[LDA] theta-tantalum(III) nitride [P-6m2, #187], under biaxial strain of -3.6% in the (10-10) plane: density of states within about 0.2 eV of the Fermi level = 0.066 states/eV per atom, energy relative to the unstrained cell = 79.76 meV/atom, mean in-plane stress, positive in tension = -35.45 GPa